Simulation summary

Task: estimate the r2SCAN result for Si: silicon with 1 H added and 2 Si removed, in charge state −1, structure 535d73.
Answer: E_rel (start = 0) -0.73 eV

Q: What does PBEsol give for HfO2: monoclinic HfO2 with 4 O added, structure 2a97e6?
A: The E_rel (start = 0) is -0.28 eV.